Calculated properties

Within PBE0@PBE, Mg6S3Se2Te (Cm) is found to have a theoretical electronic band gap of 3.6 eV.